[r²SCAN+rVV10] clean Ru(0001) surface, reaction Hf(NMe2)4 → C8H23HfN4* + H* (by C-H scission; Hf(NMe2)4 = tetrakis(dimethylamido)hafnium) at a full inhibitor layer of aniline (bound by aniline → C6H6N* + ½ H2; 1.9 per nm²), surface cell area 1.57 nm²: reacting C–H bond distance at the saddle point = 1.53 Å, reacting H–Ru bond distance at the saddle point = 2.09 Å, reacting C–Ru bond distance at the saddle point = 3.23 Å